At the r2SCAN+rVV10 level, Bi4Th3O8S4 (space group I4/mmm) shows a net magnetization of 0.00 μB/atom.
According to PBE, ScGaO3 (space group R3c) has a ΔE_f of -2.62 eV/atom.
According to r2SCAN, MgZn2N2 (space group P-3m1) has a theoretical density of 5.60 g/cm^3 and a cohesive energy E_c of 3.17 eV/atom.
According to r2SCAN, NaOsO3 (space group P21/m) has a theoretical density of 8.00 g/cm^3, a decomposition energy (negative if stable) of -60 meV per atom and a cohesive energy E_c of 4.99 eV/atom.
According to r2SCAN+U, CrV2O7 (space group C2) has a magnetisation μ_0M of 0.18 T.
At the r2SCAN+U level, Sr2MnCrO6 (space group Cmc21) shows a ΔE_f of -2.58 eV/atom.
According to r2SCAN+U, Mn2FeMoO6 (space group P1) has a mean atomic volume of 11.2 Å^3/atom.
In experiments on RbOH (P21/m), the density is 3.203 g/cm³ (284 K). At the HSE06 level, rubidium hydroxide (space group Cmc21) shows a computed minimum direct energy gap of 5.17 eV, a theoretical density of 3.48 g/cm^3 and a decomposition energy (negative if stable) of -191 meV per atom.
According to r2SCAN+rVV10, Tl4Pb3Te2Se3 (space group R-3m) has a shear modulus G of 14 GPa and a Young's modulus E of 37 GPa.
According to PBEsol+DMFT at 600 K with U = 9 eV and J = 0.96 eV, CaVO3 (space group Imma) (u: 9.0, j: 0.96, double counting: following, kelvin: 600) has a relative DMFT spectral weight of the magnetic ions at the poorer gap edge (taken as 0 for no gap or a gap set by a wide band) of 0.0 %.
According to r2SCAN+rVV10, LiAgF4 (space group I4/mcm) has a mean atomic volume of 11.4 Å^3/atom.
At the HSE06 level, Ba2LaNbO6 (space group C2/m) shows a net magnetization of 0.00 μB/atom.